With HSE06, we obtain for MnPd8 in I4/mmm (ferromagnetic (110) planes stacked antiferromagnetically) a computed energy gap of 0.00 eV.
With HSE06, we obtain for Pb3Be2S5 in R3m a computed energy gap of 0.69 eV.
Calculations on Ti7Fe4Co2 in C2/m (at 12 gigapascals) with r²SCAN (remark: doubtful: it relaxed to a cell whose proportions differ from the given one's by over 8%) yield a near-Fermi-level density of states (DOS, window half-width ≈ 0.4 eV) of 0.897 states/eV per atom, a degree of spin polarisation around EF of -2.51 % and a maximum local spin moment of 2.055 μ_B.
With PBEsol, we obtain for AgInTeS in I212121 (uniaxial strain ∥ [100]: -1%) (remark: doubtful: the gap is so narrow that the bands may be crossed or inverted) a computed energy gap of 0.13 eV.